First-principles data

crystal	space group	system	theory	remark	result
amorphous oxide with a metal composition of In:Ga:Zn = 1:2:1	-	nearest metal to an H on metal at an O vacancy holding one H (charge -1; with two electrons trapped on metals)	LAK on r2SCAN geometries	such values missed their lab check; a learned potential made the glass; some sites may ionize in a larger cell; some sites include a lasting rearrangement of the glass; most sites are probably less stable than at charge +1	⁶⁷Zn nuclear quadrupole coupling constant C_Q (mean absolute value, 9 sites with Zn in that position) 18.3 MHz; minimum absolute nuclear quadrupole coupling constant C_Q of zinc-67 among 9 sites where that atom is zinc 8.1 MHz; unsigned ⁶⁷Zn QCC (C_Q), max. over 9 Zn sites 27.6 MHz; 1σ dispersion in the magnitude of C_Q (e²qQ/h) for ⁶⁷Zn over 9 zinc sites 6.3 MHz; mean magnitude of the nuclear quadrupole coupling constant C_Q of ⁶⁷Zn over the 5 sites bonded to 3 O and 1 H 18.8 MHz; mean magnitude of the nuclear quadrupole coupling constant C_Q of ⁶⁷Zn over the 4 sites bonded to 4 O and 1 H 17.6 MHz
AlN in the zinc blende structure with calcium occupying 12.5% of the cation sites and compensating vacancies at 4.17% of the nitrogen sites	-	no applied stress, one SQS realization with cell contents Al<sub>42</sub>Ca<sub>6</sub>N<sub>46</sub>	r2SCAN+rVV10	-	average effective coordination number of Al 3.8; mean Al bond length 1.891 Å; average effective coordination number of Ca 3.5; mean Ca bond length 2.264 Å; average effective coordination number of N 3.6; mean N bond length 1.897 Å
4H-SiC	P63mc	Si on C's site next to interstitial H, on the hexagonal site of C, net spin 0 μB at charge +1 and 1 μB at charge 0, in a metastable form at charge +1	hybrid DFT (HSE06)	one charge is never the lowest (negative U)	configuration coordinate displacement ΔQ for the +1/0 transition 1.76 amu^½ Å; ΔR<sub>max</sub> between charge states +1 and 0 1.25 Å
HfO<sub>2</sub>	#29	N replacing O, O site with Hf coordination number 3 and average bond distance 2.10 Å, supercell moment 1 μB for charge +2, 0 μB for charge +1, metastable atomic arrangement for charge +2	HSE06 + one-dimensional multiphonon theory	from an extrapolated curve; other routes probably dominate; such values missed their lab check badly, and real capture can be far faster	direct multiphonon-emission cross section for valence-band hole capture at room temperature, q = +1 1.6e-18 cm²; direct multiphonon-emission cross section for valence-band hole capture at 150 K, q = +1 4.2e-19 cm²; direct multiphonon-emission cross section for valence-band hole capture at 450 K, q = +1 2.6e-18 cm²; direct multiphonon hole capture coefficient at room temperature for the defect in charge state +1 9.8e-12 cm³/s; activation energy of the hole capture cross section near 300 K for charge state +1 0.04 eV
one oxygen atom introduced into the amorphous Ti<sub>38</sub>B<sub>25</sub>N<sub>37</sub> structure	-	in one simulation cell, at the highest saddle point of the most favorable long-range diffusion path, 1.82, 1.85 and 1.91 Å from neighboring Ti atoms	DFT (r2SCAN)	a learned potential made the glass	Bader charge on O -1.17 e; approx. partial volume V_O 15.1 Å3; greatest distance moved by a host atom (one of the nitrogen atoms) 0.75 Å
amorphous InGaZnO4 with 6.9 OH per nm²	-	band of the bend of OH bonded to Ga and In (the 2nd highest in wavenumber of 4 such; one mode per cell) at the reacting site before the step O-H* + WF6 → O-WF5* + HF, 1.2 nm² cell	DFT (PBEsol)	such values missed their lab check in r2SCAN+rVV10; one small patch, and a learned potential made the glass	harmonic vibrational frequency 922 cm-1
reaction ZrF4* + Si* → ZrF3* + SiF* on Si-terminated ZrSi2(021) (axes c < a < b)	-	-	harmonic transition-state theory on optB88-vdW//rev-vdW-DF2	the same calculation in rev-vdW-DF2 missed its lab check on barriers; the saddle is only one stage's, and another may be higher; DFT didn't follow the whole path	log10 of the forward reaction rate per site in s⁻¹ at unit coverages and 200 °C 6.8; log10 of the forward reaction rate per site in s⁻¹ at unit coverages and 300 °C 8.1; log10 of the forward reaction rate per site in s⁻¹ at unit coverages and 400 °C 9.0; base-10 logarithm of the per-site reverse rate constant in s⁻¹ at 300 °C and unit coverages 7.0
O adlayer on the Al-terminated Ni<sub>2</sub>Al<sub>3</sub>(10-11) surface	-	slab area 1.21 × 10⁻¹⁴ cm² per cell	optB88-vdW//rev-vdW-DF2	not checked against measurements	average formation energy per adsorbate at a coverage of 0.8 nm⁻², relative to gas-phase O<sub>2</sub> -4.72 eV; average formation energy per adsorbate at a coverage of 2.5 nm⁻², relative to gas-phase O<sub>2</sub> -4.74 eV; average formation energy per adsorbate at a coverage of 4.1 nm⁻², relative to gas-phase O<sub>2</sub> -4.68 eV
the gas-phase ion-pair formation e⁻ + Pd(NH2)(acac) → Pd(acac)⁺ + NH2⁻ + e⁻	-	acac: acetylacetonato	B2GP-PLYP-D3(BJ)//ωB97X-D3(BJ)	not checked against measurements	E<sub>th</sub> (thermochemical, 0 K) 9.08 eV
gas-phase oxidative addition RhCp(CO) + HBr → RhHCpBr(CO)	-	-	ωB97X-D3(BJ)	-	Hirshfeld charge on Rh in the product 0.31 e
dangling bond of Ge3≡Ge• type near the Ge(001)/SiO<sub>2</sub> interface	-	0.7 Å into the Ge from interface 1, total charge 0, reaction: Ge• + HCl → Ge-Cl + H	HISS	one path at one site in one model; an end point may not be fully relaxed; not checked against measurements	reaction energy for infinitely separated reactants and products 1.46 eV
monoclinic ZrO2	P21/c	Cl on O's site next to N on O's site, charge +1, spin 1/2, on the O site with 3 Zr at a mean 2.09 Å and the O site with 3 Zr at a mean 2.09 Å, about C1 symmetry, nucleus: Cl with 3 Zr at 2.42 to 2.63 Å and 3 O at 2.65 to 2.71 Å, part of the defect, 2.8 Å from the atom with the most spin	DD-PBE0 on HSE06 geometries	this charge is never the stable one	C<sub>Q</sub>(³⁵Cl) 9.39 MHz; spin-up minus spin-down electron count in the atom's Voronoi cell 0.001 electrons
tetragonal (P42/nmc) Hf0.5Zr0.5O2 with Be on 3.12% of the cation sites and compensating vacancies on 1.56% of the O sites	-	clamped to the polar phase's (111) plane at +2% biaxial strain, in its own lowest orientation, one quasi-random Zr16Hf15BeO63 cell	HSE06 on r2SCAN+rVV10 geometries	the same calculation in r2SCAN+rVV10 missed its lab check; the tetragonal cell is distorted, and is tetragonal only on average	film energy relative to the polar orthorhombic phase (Pca2_1) film -0.6 meV per formula unit
substitutional Cl at the O site in amorphous Ga<sub>2</sub>O<sub>3</sub>	-	at the position of a host O atom formerly bound to Ga (1.81 Å), Ga (1.89 Å) and Ga (1.90 Å)	hybrid DFT (HSE06)	a learned potential made the glass; not checked against measurements; one site in one model; includes a lasting rearrangement of the glass	Fermi level, counted upwards from the conduction band minimum, at which the ion takes two electrons and parts into a neutral O vacancy and a distant ion (charge +1) -0.35 eV
IrSi	#62	freestanding 1.26-nm-thick (001)-oriented thin film, 16-atomic-layer slab, both surfaces Si-terminated, unrelaxed spacing of 0.89 Å to the subsurface Ir layer, T = 300 K, transport along [100]	DFT (r2SCAN)	not checked against measurements	width-normalised Sharvin conductance G<sub>Sh</sub>/W 2.82 G₀/nm; Sharvin conductance per unit area 0.174 ×10¹⁵ S/m²; (G<sub>bal</sub>/A)/(G<sub>bal</sub>/A)_bulk 0.923; relative conductivity σ/σ<sub>bulk</sub> (constant-τ approximation, same τ for both) 0.666
interstitial H in amorphous In-Nb oxide (In:Nb = 5:1)	-	-	DD-PBE0	a learned potential made the glass; not checked against measurements	site-to-site standard deviation of the minimum single-hop proton migration barrier to another O, q = +1 0.27 eV
reaction AlH(CH3)2* → AlH(CH3)* + CH3* on Al/Ni-terminated NiAl(110) precovered with 3.0 Me-amd per nm²	-	1.64 nm² cell, Me-amd: N,N'-dimethylacetamidinate	RPBE//rev-vdW-DF2	the barrier may be too high, as the path starts above the reactants' lowest state; the layer rearranges into a higher form than its reference, and a lower one may exist; the reactant is unbound in this method, so this means little	activation energy (E<sub>a</sub>) relative to the adsorbed reactant state 0.40 eV
cubic O<sub>3</sub>Y<sub>2</sub>	-	Bi replacing Y, Y site with 6 O ligands, mean bond length 2.28 Å, net spin moment 0 μB when the charge is 0 and 1 μB when it is -1	HISS	one charge is never the lowest (negative U); such barriers missed their lab check, and real ones can be far lower	classical electron capture barrier at charge 0 from the configuration coordinate diagram 0.01 eV; Marcus electron-capture barrier, q = 0 0.02 eV
amorphous InGaO_x (In/Ga = 1/5)	-	O atom (bonded to 1 In and 2 Ga; 3.45 Å from the defect) at interstitial H (charge +1; as a hydroxyl; nearest metals Ga at 2.4 Å, Ga at 2.6 Å, Ga at 2.9 Å, Ga at 2.9 Å and In at 3.1 Å)	DFT (r2SCAN)	such values missed their lab check; a learned potential made the glass; includes a lasting rearrangement of the glass	NQCC C_Q for ¹⁷O 5.73 MHz; asymmetry parameter η of the electric field gradient tensor 0.24
diamond cubic Si	#227	substitutional Au atom adjacent to a substitutional Ga atom, spin-polarized, total moment 1 μB at charge state -1 and 0 μB at charge state -2	hybrid DFT (HSE06)	from an extrapolated curve; such barriers missed their lab check, and real ones can be far lower	classical h⁺ capture barrier (CCD curve crossing, q<sub>initial</sub> = -2) 1.78 eV
amorphous Ga-Zn oxide (Ga:Zn = 1:5)	-	O atom (bonded to 1 Ga and 2 Zn at 1.83 to 2.00 Å), defect-free, quenched sample 4	DFT (r2SCAN)	such values missed their lab check; a learned potential made the glass	NQCC C_Q for ¹⁷O 4.09 MHz; asymmetry parameter η of the electric field gradient tensor 0.49
zinc-blende InP	#216	Be replacing In adjacent to a P-on-In antisite, charge +1, Cs symmetry, local vibrational mode: the 2nd highest of 14 found about its light atoms	HSE06 at r2SCAN's lattice	further local modes may be missing; the cell may be too small	vibrational wavenumber in the harmonic approximation using a cell with 64 sites and a single k point 472 cm-1
gaseous NiH(iPr-amd)	-	name: (N,N'-diisopropylacetamidinato)hydridonickel	G0W0@ωB97X-D3(BJ)//ωB97X-D3(BJ)	not checked against measurements	BE of occupied level 37 (levels counted from the highest, degeneracies grouped) 15.3 eV; BE of occupied level 38 (levels counted from the highest, degeneracies grouped) 15.4 eV; BE of occupied level 39 (levels counted from the highest, degeneracies grouped) 15.5 eV; BE of occupied level 40 (levels counted from the highest, degeneracies grouped) 16.3 eV; BE of occupied level 41 (levels counted from the highest, degeneracies grouped) 16.8 eV; BE of occupied level 42 (levels counted from the highest, degeneracies grouped) 17.5 eV
interstitial F in amorphous In-Zn oxide (In:Zn = 2:1)	-	mean over sites	HSE06 + transition-state theory with r2SCAN prefactors	a learned potential made the glass; not checked against measurements; a lower hop is often missed; one hop doesn't show how mobile it is	log10 k<sub>hop</sub> for F relocating by its lowest-barrier hop, k in s⁻¹, q = -1, 100 °C -0.4; log10 k<sub>hop</sub> for F relocating by its lowest-barrier hop, k in s⁻¹, q = -1, 250 °C 3.4; log10 k<sub>hop</sub> for F relocating by its lowest-barrier hop, k in s⁻¹, q = -1, 400 °C 5.5
the gas-phase dissociation Ti(SiH3)(NMe2)3 → Ti(SiH3)(NMe2)2 + NMe2	-	-	PBE0-D3(BJ)//ωB97X-D3(BJ)	not checked against measurements	BDE(0 K) 3.45 eV
reaction Rh(C2H4)2(acac)* + O* → Rh(CH3C(O)CHC(CH2)O)(C2H4)2* + OH* on Rh(100)	-	acac: acetylacetonate	RPBE//rev-vdW-DF2	-	transition-state energy relative to the separately adsorbed reactants 1.05 eV
tetragonal GeO<sub>2</sub>	-	Co replacing Ge, charge -2, spin 3/2, about D2h symmetry, nucleus: O with 3 Ge at 1.86 to 1.90 Å, 4.38 Å from the atom with the most spin, mean of 2 alike	hybrid DFT (HSE06)	-	PAW-sphere p spin population of the atom 0.001 electrons
Si–O bond scission in Si(OSiH<sub>3</sub>)F<sub>2</sub>-OSiH<sub>3</sub>, a molecular model of SiO<sub>2</sub>, via acidic hydrolysis with H<sub>3</sub>O⁺ in water	-	microsolvated by 2 extra waters, 1 mol/L etchant, associative route	ωB97M-V/SMD//B3LYP-D4	this method missed its lab check; probably too high, as the hydronium must stay beside the bond	relative Gibbs energy of the pre-reactive complex (25 °C, separated reactants as zero) 34.8 kJ mol⁻¹; ΔG‡(TS1) vs. separated reactants (Si–O formation, 25 °C) 76.7 kJ mol⁻¹; ΔG for forming the first intermediate, an adduct, from the separate reactants at 25 °C 72.3 kJ mol⁻¹; Gibbs free energy of the second transition state (H transfer) relative to the separated reactants at 25 °C 76.7 kJ mol⁻¹; Gibbs free energy of the second intermediate (adduct) relative to the separated reactants at 25 °C 76.5 kJ mol⁻¹; Gibbs energy ΔG at 25 °C of the third intermediate (an adduct) referenced to infinitely separated reactants 80.6 kJ mol⁻¹
Al<sub>0.25</sub>Ga<sub>0.75</sub>N grown pseudomorphically on GaN(0001)	-	N vacancy (charge +3; 3.6 Å into the GaN from the interface at the N face (000-1) of GaN; nearest its centre are Ga at 2.4 Å, Ga at 2.4 Å and Ga at 2.4 Å) in a stack	PBEsol on HSE06 geometries	atoms' shifts narrowly missed their lab check; one small model of the interface; the alloy is an ordered stand-in	defect-induced initial-state ΔE<sub>B</sub>(N 1s) for one atom at a distance of 3.3 Å from the defect center 1.18 eV
H-MoTe<sub>2</sub> monolayer on a polar monolayer of CuGaP<sub>2</sub>Se<sub>6</sub>	-	√3×√3 on 1×1 cells, rotated by 30°, the polar layer strained to fit, the polar layer's dipole towards H-MoTe2, which lies on its side with the Cu	rev-vdW-DF2	not checked against measurements; the polarity is only the starting one, as the polar layer doesn't keep both	vacuum-aligned VBM (upper-side vacuum) -5.045 eV; conduction band minimum relative to the top vacuum level -4.406 eV
bond scission in WO<sub>2</sub>* giving WO* + O* on Si-terminated tetragonal WSi<sub>2</sub>(112) after adsorption of an additional 16.9 Si atoms nm⁻²	-	slab area 1.24 × 10⁻¹⁴ cm² per cell	optB88-vdW//rev-vdW-DF2	this method puts whole depositions too far uphill; the surface itself rearranges; an adsorbed state may be short-lived; the layer rearranges into a lower form than its reference; the layer has a lower arrangement that the search missed	ΔE<sub>rxn</sub> (species adsorbed separately) -1.06 eV
second intermediate (Int2) in aqueous F⁻ cleavage of the Si-Si bond in the SiH(SiH<sub>3</sub>)<sub>2</sub>-SiH<sub>3</sub> silicon cluster model	-	2 further explicit waters, etchant at 1 mol/L, associative path; at this point: with the bond broken and a new group on the center	B3LYP-D4/C-PCM	-	Si-Si bond distance (bond to the leaving group) 3.694 Å; length of the new Si-F bond 1.672 Å; ∠(new ligand–central atom–leaving group) 174 °